crystal; symmetry; theory; σ_abs/V for a small spherical nanoparticle in water at λ = 400–700 nm [μm²/μm³]; σ_abs/V for a small spherical nanoparticle in water at λ = 700–1350 nm [μm²/μm³]
Ni2S; C2/c; DFT-r2SCAN; 20; 6.8
La4BiAsTe2; P2/m; r²SCAN+rVV10; 9.4; 14
Mg1 Rh1 Sb1; Pnma; DFT-r2SCAN; 17; 7.3
Mg4VRh5; P4/mmm; DFT-r2SCAN; 17; 5.1